Calculated properties

G0W0 from r²SCAN gives cubic lutetium hafnium nitride (Lu₃HfN₄) in Pm3̄m (remark: a lower bound) a quasihole lifetime at 2 eV from one-shot GW of 32.9 fs and a G0W0 hole inelastic mean free path at 2 eV of 14.5 nm.
G0W0 from r²SCAN predicts that tetragonal scandium hafnium nitride (Sc₃HfN₄) in I4/mmm (remark: a lower bound) has a quasihole lifetime at 2 eV from one-shot GW of 32.9 fs and a G0W0 hole inelastic mean free path at 2 eV of 14.5 nm.
G0W0 from r²SCAN gives orthorhombic copper telluride (Cu₂Te) in Pmmn (start: r²SCAN) (remark: a lower bound) a quasihole lifetime at 2 eV from one-shot GW of 32.9 fs and a G0W0 hole inelastic mean free path at 2 eV of 12.4 nm.
G0W0 from r²SCAN gives orthorhombic YTe₂S in Cmcm (start: r²SCAN) a quasihole lifetime at 2 eV from one-shot GW of 18.1 fs, a G0W0 hole inelastic mean free path at 2 eV of 8.6 nm and a mean free path for inelastic scattering of 5 eV electrons at the G0W0 level of 2.3 nm.
G0W0 from r²SCAN gives Li5Te4I in I4/mmm (start: r²SCAN) a quasihole lifetime at 2 eV from one-shot GW of 1.3 fs, a G0W0 hole inelastic mean free path at 2 eV of 0.5 nm and a mean free path for inelastic scattering of 5 eV electrons at the G0W0 level of 5.0 nm.
G0W0 from r²SCAN predicts that AlB2-type HfB₂ in P6/mmm (remark: a lower bound) has a quasihole lifetime at 2 eV from one-shot GW of 32.9 fs and a G0W0 hole inelastic mean free path at 2 eV of 26.0 nm.
G0W0 from r²SCAN predicts that Cu3GaS4 in Pmn21 (start: r²SCAN) has a quasihole lifetime at 2 eV from one-shot GW of 1.2 fs, a G0W0 hole inelastic mean free path at 2 eV of 0.1 nm and a mean free path for inelastic scattering of 5 eV electrons at the G0W0 level of 1.2 nm.